DFT results

| Formula | Space group | Method | Calculated band-gap energy [eV] |
|---|---|---|---|
| BaSrBiAsO$_6$ | R3, no. 146 | LC-ωPBE | 7.8 |
| Cu4TiS4 | I-42m | HSE06 | 2.4 |
| Sr$_2$Fe$_3$O$_5$ | Cmmm, no. 65 | BEEF-vdW | 0.0 |
| In2Ga3As3Sb2 | R3m | SOGGA | 0.0 |